{"formula": "WO3", "sg": "P21/c", "case": "Pt on W's site", "xc": "r²SCAN", "remark": "the spin is unsure; this charge state isn't settled", "Pt local moment for q = +4 (PAW sphere) [Bohr magnetons]": 0.61, "Pt local moment for q = +1 (PAW sphere) [Bohr magnetons]": 0.72, "Pt local moment for q = 0 (PAW sphere) [Bohr magnetons]": 0.58, "Pt local moment for q = -1 (PAW sphere) [Bohr magnetons]": 0.20}